Simulation summary

Ir(111) with one fcc-bound O atom per four top-layer Ir atoms (2×2 periodicity), surface Ir atom (bonded to 9 Ir, and to Cl of the adsorbate; 1.2 Å below the adsorbate-free surface's top heavy atom; one of 2 alike) beside intact adsorbed SiHCl3, surface coverage 0.98 nm⁻² by RPBE ΔSCF on r2SCAN+rVV10 geometries (remark: its lab check passed, but had no case like this; partly dissociated, with a bond stretched by over 18%; at best metastable, as a reacted form is lower) → E_B(Ir 4f7/2) (E_F = 0, calibrated to one experimental line) 60.49 eV, XPS chemical shift of Ir 4f7/2 from the substrate component -0.32 eV